DFT results

amorphous In-Ga-Zn oxide (In:Ga:Zn = 2:1:1), O atom (bonded to 2 Ga and 1 Zn at 1.85 to 2.06 Å), defect-free, quenched sample 1 by HSE06 on r²SCAN geometries (remark: such values missed their lab check; a learned potential made the glass) => ¹⁷O QCC (C_Q) 4.61 MHz
Mn-substituted (112)[1-10] STGB (Mo site) of C11b MoSi2, solute coverage of 1.22 nm⁻² by LDA + Landauer transport (remark: the same calculation in r2SCAN missed its lab check on pure metals' clean boundaries; the functionals differ widely on the added resistance; what a magnetic solute adds depends strongly on the functional; the functionals differ on the solute's moment; may not be converged; sensitive to the cell, as the crystal has few channels; its magnetic state is unsure) => spin-up specific resistance 29.6 fΩ m², spin-down RA product 29.6 fΩ m²
α-cristobalite SiO2(101) with 4.9 single silanols per nm², band of the bend of OH bonded to Si (mixed with the motion of the slab's own bonds; the 2nd highest in wavenumber of 3 such; one mode per cell) at the reacting site before the step Hf-O-H* + HfCl4 → Hf-O-HfCl3* + HCl (earlier: HfCl4 binds at O-H and loses Cl as HCl, then H2O replaces the grafted group's Cl with OH, releasing HCl (three times)), 1.6 nm² cell by GGA-PBEsol (remark: such values missed their lab check in r2SCAN+rVV10) => harm. freq. 991 cm^-1
the gas-phase reaction HfCpCl3 + Si(NH2)(OSiH3)3 → Hf(NH2)CpCl2 + SiCl(OSiH3)3, second reactant: a molecular model of an amino group on oxide; surface modeled: silicon oxynitride by PW6B95-D3(BJ)//ωB97X-D3(BJ) (remark: not checked against measurements) => ΔH of reaction at 298 K 56.6 kJ mol⁻¹
low-density non-crystalline InGaZnO4 (mass density 5.24 g/cm³), hydroxyl's H at interstitial H (charge +1) by HSE06 on r²SCAN geometries (remark: such values missed their lab check, which had only other elements; a learned potential made the glass; some sites aren't minima in HSE06; some sites include a lasting rearrangement of the glass) => mean abs(C_Q) for ²H over the 6 sites whose O is coordinated to 2 In + 1 Zn 0.264 MHz, mean abs(C_Q) for ²H over the 3 sites whose O is coordinated to 1 In + 1 Ga 0.265 MHz, size of the quadrupole coupling C_Q of ²H (mean over the 3 sites where its O is bonded to 1 In, 1 Ga and 1 Zn) 0.273 MHz, mean abs(C_Q) for ²H over the 3 sites whose O is coordinated to 1 In + 2 Zn 0.289 MHz
the reaction Ru(CH3C(CH)C(CH2)CH3)(CO)3* → Ru(CO)3* + CH3C(CH)C(CH2)CH3* on Ru(10-15) by rev-vdW-DF2 => transition-state Ru–C bond length for the bond being broken 3.15 angstrom, magnitude of the imaginary frequency at the transition state in the rigid-slab approximation 51 cm^-1, net atomic Bader charges summed over the adsorbate in the transition state -1.16 e, change in forward activation energy on including zero-point energy -0.03 eV
gas-phase ion-pair formation e⁻ + AsN → As⁻ + N⁺ + e⁻, parent molecule: arsenic mononitride by ωB97M-V//ωB97X-D3(BJ) (remark: not checked against measurements) => 0 K thermochemical threshold energy 18.38 eV
SiMe2Cl2 adsorbed on bare W(110), coverage 0.88 per nm², reacted: split into SiC2H6 (on W) and 2 × Cl (on W), 2 Si-Cl bonds opened by r²SCAN+rVV10 (remark: this method missed its lab check; other products may be lower) => reactive adsorption energy from the gas (negative if exothermic) -3.28 eV
Al3Sc (Pm-3m), 0.2 at.% Al-rich by PBEsol + transition-state theory with r²SCAN vibrations (remark: the same calculation in r2SCAN missed its lab check on diffusion in compounds; a lower path may exist) => diffusion activation energy Q at 300 °C for net transport of entire formula units (not tracer diffusion) 3.39 eV, base-10 logarithm of the diffusion coefficient for net transport of the compound as whole formula units, non-tracer, in cm²/s, at 100 °C -46.8, base-10 logarithm of the diffusion coefficient for net transport of the compound as whole formula units, non-tracer, in cm²/s, at 300 °C -31.1, base-10 logarithm of the diffusion coefficient for net transport of the compound as whole formula units, non-tracer, in cm²/s, at 400 °C -26.6
gas-phase reaction Bi(NMe2)3 + H2O → Bi(NMe2)2(OH) + HNMe2 by PBE0-D3(BJ) (remark: not checked against measurements; the barrier from the reactants' complex may be much higher) => Δ‡H (one step, 298 K, from separated reactants) -7.1 kJ mol⁻¹, S(TS) − ΣS(separated reactants) at 298 K and 1 bar, one step -147 J/(mol K)
substitutional N on the O site in amorphous In-Zn-O (In:Zn = 5:1), O site, d(O–In) = 2.08, 2.13, 2.17, 2.27 Å in the pristine structure by HISS (remark: a learned potential made the glass; not checked against measurements, and a related check on crystals missed; a single hole may be bound too weakly; one site in one model) => correlation energy U including structural relaxation -0.26 eV
gas-phase electron-impact dissociative ionization e + H2CS → HCS⁺ + H + 2e by PBE0-D3(BJ)//ωB97X-D3(BJ) (remark: not checked against measurements) => 0 K thermochemical threshold energy 11.62 eV